Simulation summary

* CsK₂P₂Pt₃ (R3̄m): r2SCAN+rVV10 electrons per atom (filled shells, Cs 5p) 5.9, band centre from the Fermi level (filled shells, Cs 5p) -9.48 eV, electrons per atom (filled shells, K 3p) 6.0, band centre from the Fermi level (filled shells, K 3p) -14.45 eV, electrons per atom (filled shells, Pt 5d) 9.0, band centre from the Fermi level (filled shells, Pt 5d) -3.04 eV